DFT results

compound	symmetry	theory	electron-phonon coupling λ
rhombohedral LiGe2P2	R-3m	linear response in PBEsol	0.57